tetragonal (P42/nmc) ZrO2 with Y on 6.25% of the cation sites and compensating vacancies on 1.56% of the O sites (clamped to the polar phase's (111) plane at +2% biaxial strain, in its own lowest orientation, one quasi-random Zr30Y2O63 cell) was studied in PBEsol (remark: the same calculation in r2SCAN+rVV10 missed its lab check; the tetragonal cell is distorted, and is tetragonal only on average; functionals disagree widely), where its mean static dielectric constant at fixed strain equals 57.5, its out-of-plane static permittivity at fixed strain, fourfold axis about 55° from the film normal equals 29.0, its lowest principal clamped static permittivity ε^S equals 21.9, its intermediate principal low-frequency dielectric constant at constant strain, ionic plus electronic equals 38.1 and its highest principal component of the static clamped-strain permittivity equals 112.5.

magnesium-doped HfO2, monoclinic P21/c polymorph, 3.12% cation-site substitution, 1.56% of O sites vacant as compensation (epitaxially strained to the (001) plane of the polar phase at -2% biaxial strain, in its own lowest-energy orientation, single Hf31MgO63 SQS) was studied in LDA (remark: not checked against measurements), where its mean static dielectric constant at fixed strain equals 16.4, its ε⊥ at constant strain (long axis ∥ film normal, twofold axis in the film plane) equals 14.2, its one third of the trace of the optical dielectric tensor equals 4.95, its lowest principal clamped static permittivity ε^S equals 13.8, its intermediate principal low-frequency dielectric constant at constant strain, ionic plus electronic equals 17.2 and its highest principal component of the static clamped-strain permittivity equals 18.2.

Within r2SCAN, monoclinic (P21/c) ZrO2 with Ti on 6.25% of the cation sites (clamped to the polar phase's (001) plane at +3% biaxial strain, in its own lowest orientation, one quasi-random Zr30Ti2O64 cell) (remark: not checked against measurements) is found to have a mean static dielectric constant at fixed strain of 22.2, a clamped out-of-plane static permittivity, with the long and twofold axes both in the film plane of 25.1, a one third of the trace of the optical dielectric tensor of 4.93, a lowest principal clamped static permittivity ε^S of 17.8, an intermediate principal low-frequency dielectric constant at constant strain, ionic plus electronic of 23.2 and a highest principal component of the static clamped-strain permittivity of 25.5.

Within LDA, a rutile TiO2/GeO2 (100) superlattice (1 and 1 cation planes in turn, stress-free, space group Cmmm, the ideal rutile cell's axes, single domain at 0 K and fixed strain) (remark: the same calculation in r2SCAN+rVV10 missed its lab check; undoped rutile TiO2 comes out much too soft) is found to have an average static dielectric constant of 56.5, a static permittivity ε⊥ perpendicular to the layers of 28.4, an εa(0) of 28.4, a static dielectric constant along b of 28.4 and a static relative permittivity along the c axis of 113.